{"formula": "BiScO4", "sg": "I41md, #109", "case": "(100)-oriented surface", "xc": "r²SCAN+rVV10", "IE (semilocal DFT) [eV]": 7.76, "semilocal electron affinity χ = E_vac − EC [eV]": 7.32}
{"formula": "Cs6HfTeF8", "sg": "Fm-3m, #225", "case": "(110)-oriented surface", "xc": "r²SCAN+rVV10", "remark": "about 1.5 eV more on a face of like energy; the crystal distorts in a learned potential", "IE (semilocal DFT) [eV]": 2.00, "semilocal electron affinity χ = E_vac − EC [eV]": -0.39}
{"formula": "double perovskite Ca3TeO6", "case": "(101)-oriented surface", "xc": "r²SCAN+rVV10", "remark": "about 1.8 eV more on a face of like energy", "IE (semilocal DFT) [eV]": 4.93, "semilocal electron affinity χ = E_vac − EC [eV]": 0.49}
{"formula": "Li2Cr2O7", "sg": "P21/c, #14", "case": "(100)-oriented surface", "xc": "r²SCAN+rVV10", "remark": "about 0.4 eV less on a face of like energy", "IE (semilocal DFT) [eV]": 8.72, "semilocal electron affinity χ = E_vac − EC [eV]": 6.00}